Calculations on Ba3CaGa3 [P6_3/mmc] with r2SCAN, from the Fermi surface yield an average plasma frequency ω_p of 1.80 eV.